First-principles data

r2SCAN+rVV10//rev-vdW-DF2 run on CH₃N* → CH₂N* + H* on the Si-terminated NbSi₂(101̄2) surface (remark: not checked against measurements; the surface itself rearranges) finished: surface reaction energy ΔE, each adsorbate in its own cell = 0.27 eV
rev-vdW-DF2 run on CHC(ads) → C2(ads) + H(ads) on Ru(0001) at a N precoverage of 5.9 nm⁻², periodic surface cell of 1.02 square nanometres (remark: not checked against measurements; the layer rearranges into a higher form than its reference, and a lower one may exist) finished: surface reaction energy ΔE, each adsorbate in its own cell = 0.68 eV
r2SCAN+rVV10//rev-vdW-DF2 run on the reaction HI* + O* → OH* + I* on Cu(111) (remark: not checked against measurements) finished: surface reaction energy ΔE, each adsorbate in its own cell = -2.44 eV
optB88-vdW//r2SCAN+rVV10 run on a-SiO₂ (4.1 OH/nm²), reaction O-H* + Ru(cymene)(chd) → O-Ru(chd)(cymene·H)* (Ru(cymene)(chd) = (1,3-cyclohexadiene)(p-cymene)ruthenium) at a full inhibitor layer of acetic acid (bound by AcOH + OH* → C2H3O2* + H2O; 3.4 per nm²), less one molecule per cell,, 1.45 nm² periodic slab model (remark: not checked against measurements; one patch of a glass that a learned potential made; the slab has a lower form) finished: reaction energy from the separated reactants to the adsorbed products = -0.36 eV